Calculated properties

Ti2CuPtAl4 (space group P4/mmm) by r²SCAN => energy of mixing from TiCuAl2 and TiPtAl2 in the P4/mmm structure -32.21 meV/atom
Ti₄CuPt₃Al₈ (space group I4/mmm) by GGA-PBEsol => energy of mixing from TiCuAl2 and TiPtAl2 in the P4/mmm structure -11.27 meV/atom